rhombohedral HfZr3TiN5 (R3m, no. 160) was studied in PET-MAD-S 1.6 (machine-learned potential), where its B_0 equals 216 GPa.

monoclinic Mg2SnGeO6 (Cm, no. 8) was studied in rigid-ion Morse (force field), where its B_0 equals 125 GPa.

orthorhombic HfSnSiGeO8 (Cmm2, no. 35) was studied in r²SCAN, where its B_0 equals 247 GPa.

orthorhombic MnFeB2 (Pmn2_1, no. 31) was studied in MACE-MPA-0 (machine-learned potential), where its B_0 equals 208 GPa.